First-principles data

* C11H7BF9N3 (P21, #4): r²SCAN+rVV10 C 2p PDOS per atom integrated over occupied states 2.5, centroid of the occupied C 2p PDOS (E_VBM = 0) -5.36 eV, H 1s PDOS per atom integrated over occupied states 0.7, centroid of the occupied H 1s PDOS (E_VBM = 0) -5.31 eV, B 2p PDOS per atom integrated over occupied states 0.8, centroid of the occupied B 2p PDOS (E_VBM = 0) -5.94 eV